Formula; Symmetry; System; Method; Remark; Result
Ru; P63/mmc; F-F pair (F off-centre on a vacant Ru site), 96-site supercell, 2.60 Å apart, on lattice sites 4.27 Å apart, sharing 3 host neighbours, each F beside 3 Ru; RPBE on rescaled r2SCAN geometries; "the same calculation in r2SCAN missed its lab check on indium's pairs in Cu and Ag; may include binding to the vacancy beside F"; binding energy (positive for attraction) 0.150 eV
molybdenum; Im-3m, #229; Mg_Mo + C_i defect complex, supercell with 108 lattice sites; RPBE on rescaled r2SCAN geometries; "not checked against measurements; the interaction reaches far, so further shells and periodic images may matter"; binding energy (most stable structure identified, positive for attraction and negative for repulsion) 0.219 eV
copper; Fm-3m, #225; pair of substitutional Al and Mo atoms on the Cu sublattice, separated by 4.42 Å, their lattice sites by 4.37 Å, 2 host atoms adjacent to both, 108-site supercell; PBEsol on rescaled r2SCAN geometries; the same calculation in r2SCAN missed its lab check on indium's pairs in Cu and Ag; binding energy (positive for attraction) 0.048 eV